1. lanthanum scandium gallium nitride LaScGaN3 (space group Cc, no. 9), (110) surface: DFT (r2SCAN) surface energy 1.17 J m⁻²
2. molybdenum rhenium silicide MoReSi2 (space group P21, no. 4), (101) surface: DFT (r2SCAN) surface energy 2.35 J m⁻²
3. ReAlSi (space group P4/nmm), (101) surface: DFT (r2SCAN) surface energy 2.70 J m⁻²
4. Er-Hg-Cd compound ErHg2Cd (space group Fm-3m, no. 225), (111) surface: DFT (LDA) surface energy 1.11 J m⁻²
5. Ta5W4B2 (space group P4/mbm), (101) surface: DFT (r2SCAN) surface energy 3.39 J m⁻²
6. scandium iron carbide Sc2FeC2 (space group I4/mmm, no. 139), (110) surface: DFT (r2SCAN) surface energy 1.24 J m⁻²
7. TlCs2As4P3 (space group Cc, no. 9), (100) surface: r²SCAN+rVV10 surface energy 0.29 J m⁻²
8. CdZnP4 (space group Cc), (100) surface: DFT (r2SCAN) (remark: may be polar) surface energy 0.74 J m⁻²
9. Li-Sc-Au compound LiScAu6 (space group Fm-3m, no. 225), (110) surface: DFT (r2SCAN) surface energy 1.01 J m⁻²
10. Bi4O4I3Cl (space group Amm2, no. 38), (001) surface: r²SCAN+rVV10 surface energy 0.13 J m⁻²
11. yttrium gallium aluminum silicide YGaAlSi (space group Cmcm, no. 63), (130) surface: DFT (r2SCAN) surface energy 0.86 J m⁻²
12. Ir3AlGe3 (space group P41212), (110) surface: DFT (r2SCAN) surface energy 1.72 J m⁻²
13. Ga4GeO4 (space group I-4, no. 82), (121) surface: DFT (r2SCAN) surface energy 0.68 J m⁻²
14. Pb2SnGeTe4 (space group Cm), (11-2) surface: r²SCAN+rVV10 surface energy 0.39 J m⁻²
15. CoTb2GeO6 (space group P21/c, no. 14), (010) surface: r²SCAN+rVV10 surface energy 1.66 J m⁻²
16. gamma-SeO2, (100) surface: r²SCAN+rVV10 surface energy 0.59 J m⁻²
17. Ti-Nb compound TiNb2 (space group P21/m, no. 11), (010) surface: r²SCAN+rVV10 surface energy 2.41 J m⁻²
18. Ta2KRb3Cs2O8 (space group R3, no. 146), (10-10) surface: DFT (r2SCAN) surface energy 0.23 J m⁻²
19. cesium thallium antimonide Cs2TlSb7 (space group P-1, no. 2), (101) surface: r²SCAN+rVV10 (remark: perhaps lowered by a distortion) surface energy 0.14 J m⁻²
20. scandium sulfide Sc2S3 (space group Fddd, no. 70), (001) surface: DFT (r2SCAN) surface energy 0.59 J m⁻²
21. La2BaGeSe2 (space group P-3m1, no. 164), (01-12) surface: DFT (r2SCAN) surface energy 0.50 J m⁻²
22. Cs2SnBr2F2 (space group Pnma), (111) surface: r²SCAN+rVV10 surface energy 0.25 J m⁻²
23. zinc beryllium selenide ZnBe3Se4 (space group P-43m, no. 215), (210) surface: r²SCAN+rVV10 surface energy 0.84 J m⁻²
24. hafnium beryllium aluminum germanide Hf4Be4AlGe3 (space group P-6m2, no. 187), (11-21) surface: DFT-PBEsol surface energy 2.11 J m⁻²
25. Y3Pt3InSb2 (space group Imm2), (011) surface: DFT (r2SCAN) surface energy 1.20 J m⁻²
26. zirconium sulfide Zr2S (space group P63/mmc, no. 194), (10-13) surface: DFT (r2SCAN) surface energy 1.71 J m⁻²
27. La3Cu3BiSb3 (space group C2), (110) surface: DFT (r2SCAN) surface energy 1.03 J m⁻²
28. scandium tin telluride Sc2SnTe4 (space group Pnma, no. 62), (101) surface: DFT (r2SCAN) (remark: may be polar) surface energy 0.39 J m⁻²
29. Cu2BeGeS4 (space group I-42m), (110) surface: DFT (r2SCAN) (remark: may be polar) surface energy 0.58 J m⁻²
30. barium beryllium arsenide BaBe2As2 (space group I4/mmm, no. 139), (001) surface: r²SCAN+rVV10 surface energy 0.79 J m⁻²
31. Ti2GaNi4Li5O12 (space group C2, no. 5), (11-2) surface: DFT (r2SCAN) surface energy 1.24 J m⁻²
32. ScMgNaTeSe2 (space group R3m, no. 160), (01-18) surface: DFT (r2SCAN) surface energy 0.46 J m⁻²